HSE06-D3(BJ)//r2SCAN+rVV10 run on amorphous SiO2 with 4.1 OH per nm², reaction O-H* + Ru(cymene)(chd) → O-Ru(chd)(cymene·H)* (Ru(cymene)(chd) = (1,3-cyclohexadiene)(p-cymene)ruthenium), 1.45 nm² cell (remark: r2SCAN+rVV10 missed its lab check on barriers; a lower path may exist; one patch of a glass that a learned potential made; the reference surface relaxed to a lower form; the slab has a lower form) finished: transition-state energy referenced to the reactants at infinite separation = 0.36 eV
rev-vdW-DF2//r2SCAN+rVV10 run on clean W(110), reaction Hf(NMe2)4 → C8H23HfN4* + H* (by C-H scission; Hf(NMe2)4 = tetrakis(dimethylamido)hafnium) at a full inhibitor layer of pyrrole (bound by pyrrole → C4H4N* + ½ H2; 4.7 per nm²), less one molecule per cell,, 1.48 nm² surface unit cell (remark: not checked against measurements) finished: transition-state energy referenced to the reactants at infinite separation = -0.19 eV, activation barrier relative to the adsorbed state = 0.77 eV, transition-state energy difference between the inhibited and uninhibited surfaces (inhibited − uninhibited, each at its best site) = 2.85 eV, reaction energy to the adsorbed products, relative to the separated reactants = -0.43 eV
ωB97M-V//r2SCAN+rVV10 run on amorphous Al2O3 with 7.2 OH per nm², reaction [C2H5O]* + Hf(NMe2)4 → NMe2* + [C2H5O]Hf(NMe2)3 (Hf(NMe2)4 = tetrakis(dimethylamido)hafnium) at a full inhibitor layer of ethanol (bound by EtOH + OH* → C2H5O* + H2O; 5.4 per nm²), 1.11 nm² cell (remark: not checked against measurements; from a constrained structure, not a true saddle; one patch of a glass that a learned potential made; the products lie above the transition state; the slab has a lower form) finished: transition-state energy referenced to the reactants at infinite separation = 0.03 eV
ωB97M-V//r2SCAN+rVV10 run on amorphous Si3N4 with 4.3×10¹⁴ cm⁻² NH2 and 4.3×10¹⁴ cm⁻² NH, reaction Mo(CO)6 → MoC6O6(NH2)* (in which the surface's Si-N bond parts, with what it took from the surface in brackets) at a full inhibitor layer of 2,2,6,6-tetramethyl-3,5-heptanedione (enol) (bound by Hthd + NH2* → C11H19O2* + NH3; 1.7 per nm²), 1.16 nm² surface unit cell (remark: not checked against measurements; from a constrained structure, not a true saddle; its edge-sharing tetrahedra may be unusually reactive; one patch of a glass that a learned potential made; the slab has a lower form) finished: transition-state energy referenced to the reactants at infinite separation = 4.25 eV, activation barrier relative to the adsorbed state = 4.75 eV, transition-state energy difference between the inhibited and uninhibited surfaces (inhibited − uninhibited, each at its best site) = 3.08 eV
r2SCAN+rVV10 run on clean Ru(0001), reaction Ru(tmm)(CO)3 → Ru(tmm)(CO)2* + CO* (Ru(tmm)(CO)3 = tricarbonyl(trimethylenemethane)ruthenium) at a full inhibitor layer of isopropanol (bound by iPrOH → C3H7O* + ½ H2; 3.8 per nm²), less one molecule per cell,, 1.57 nm² surface unit cell (remark: not checked against measurements; an unconfirmed saddle; the inhibitors move aside, over an unknown barrier) finished: transition-state energy referenced to the reactants at infinite separation = -2.91 eV, activation barrier relative to the adsorbed state = 0.26 eV, transition-state energy difference between the inhibited and uninhibited surfaces (inhibited − uninhibited, each at its best site) = 1.03 eV
rev-vdW-DF2//r2SCAN+rVV10 run on TiN(111), with a full layer of O in the places of the next N, and H on one O in three, reaction O-H* + MoOCl4 → O-MoCl4(OH)*, 0.93 nm² cell (remark: r2SCAN+rVV10 missed its lab check on barriers) finished: transition-state energy referenced to the reactants at infinite separation = -0.87 eV